First-principles data

Calculations on rhombohedral MgLa₃Zn₄ (R3̄m) with MS1 yield a N(E) within ~0.2 eV of E_F of 0.757 states/eV per atom.